Calculated properties

formula & symmetry & functional & result \\
\hline
Sn2PbTe3 & P6_322, no. 182 & r²SCAN & ρ 6.769 g/cc; mean nearest-neighbour distance 3.224 angstrom; a-axis lattice constant 7.711 angstrom; lattice parameter c 7.884 angstrom; mean separation ⟨d⟩ between lead and its 6 closest neighbors 3.254 angstrom; mean separation ⟨d⟩ between tin and its 6 closest neighbors 3.232 angstrom \\
Ag4Co & I4/m, no. 87 & r²SCAN & ρ 9.968 g/cc; mean nearest-neighbour distance 2.673 angstrom; a-axis lattice constant 7.503 angstrom; lattice parameter c 2.902 angstrom; mean Ag-site bond distance (CN = 2) 2.673 angstrom \\